Simulation summary

DFT-r2SCAN predicts that a regular Si-Si bond with added 2 H near the interface of nitrided SiO2 on Si(001) (1.2 Å on the silicon side of interface no. 1) (remark: one site in one model; one charge is only metastable; the same calculation in HSE06 missed its lab check) has an ε(+2/0) − E_VBM, Si of -0.52 eV and an ε(+1/0) − E_VBM, Si of -1.37 eV.